{"formula": "Al4SnSiTe2", "sg": "I-4", "case": "on the lattice of Al4SnSiSe2", "xc": "DFT (r2SCAN)", "remark": "without LO-TO splitting", "highest optical phonon frequency at Γ [cm-1]": 493}
{"formula": "orthorhombic YRhPtPd", "sg": "Pmmm", "xc": "DFT-PBEsol", "room-temperature resistivity [uOhm cm]": 19.6}
{"formula": "monoclinic PdSiS₃", "sg": "C2/m", "case": "under uniaxial strain of -0.75% in the [010] direction", "xc": "rVV10", "lowest Γ-point phonon frequency excluding acoustic modes (imaginary reported as negative) [cm-1]": 52.86}
{"formula": "Cs4AuI2Cl", "sg": "P2/m", "xc": "DFT (r2SCAN)", "remark": "doubtful", "direction-averaged hole mass m_h (harmonic mean) [m_e]": 1.616}
{"formula": "hexagonal HfVCS", "sg": "P6̄m2", "xc": "DFT (r2SCAN)", "phonon contribution to the basal-plane electrical resistivity at 300 K [uOhm cm]": 53.24, "phonon contribution to the c-axis resistivity at 300 K [uOhm cm]": 117.2, "electron-phonon coupling strength λ": 0.845, "mean free path of electrons at 300 K [nm]": 2.288}
{"formula": "hexagonal Ti₂PtPdGa₂", "sg": "P6̄m2", "xc": "hybrid DFT (HSE06)", "remark": "without LO-TO splitting", "highest optical phonon frequency at Γ [cm-1]": 287}
{"formula": "rhombohedral In₃Ga₂P₄Sb", "sg": "R3m", "xc": "DFT-PBEsol", "formation energy per atom [eV per atom]": -0.17}
{"formula": "hexagonal Ga₄PN₃", "sg": "P6₃mc", "xc": "DFT (r2SCAN)", "crystal density [g/cm^3]": 5.487, "mean nearest-neighbour (NN) spacing [angstrom]": 2.015, "unit-cell parameter a [angstrom]": 6.705, "unit-cell parameter c [angstrom]": 5.470, "mean nearest-neighbour (NN) distance of nitrogen for a coordination number of 4 [angstrom]": 1.990, "mean nearest-neighbour (NN) distance of phosphorus for a coordination number of 4 [angstrom]": 2.266}
{"formula": "ScIn2Ga2N5", "sg": "Imm2", "xc": "PET-MAD-S 1.6+D3(BJ) (machine-learned potential)", "Hill shear modulus [GPa]": 66.69, "VRH-averaged elastic modulus E [GPa]": 175.4, "ν (Hill average)": 0.315, "aggregate compressional wave velocity V_P [km/s]": 6.433, "v_t (polycrystal) [km/s]": 3.344, "Θ_D (elastic) [K]": 468.1}
{"formula": "IrCuAl2", "sg": "Cmme", "xc": "r²SCAN+D3(BJ)", "V/N [Å3/atom]": 13.1}
{"formula": "Pt2SOTe2", "sg": "Cm", "xc": "r²SCAN+rVV10", "N(E) within ~0.4 eV of E_F [states/eV per atom]": 0.254, "maximum zone-centre vibrational frequency of the computational cell [cm-1]": 324.9}
{"formula": "SrFeRhP2", "sg": "I-4m2", "xc": "MACE-MPA-0 (machine-learned potential)", "V/N [Å3/atom]": 17.7}